Simulation summary

We ran r²SCAN+rVV10 on AcMgPbI in R-3m, rhombohedral and found that its E_f is -0.95 eV/atom.
We ran r2SCAN on Y3MgAu4 in R-3m, rhombohedral and found that its width of the hyperbolic frequency range is 0.00 eV and its mean interband ε″ (800–2500 nm) is 39.